Calculated properties

When Cl substitution for W at the (112)[1-10] symmetric tilt GB in C11b-type WSi2 (on the most open W site of the GB, 1 solute/0.82 nm²) is calculated with r²SCAN (remark: not checked against measurements; the solute relaxes over 1 Å off that site), the segregation energy from a substitutional site in bulk WSi2 (negative if bound) is -1.92 eV.